DFT results

Ba3In2Si4 [C2/m, monoclinic] | r2SCAN meta-GGA | ρλ along the worst axis: 142 ×10⁻¹⁶ Ω m²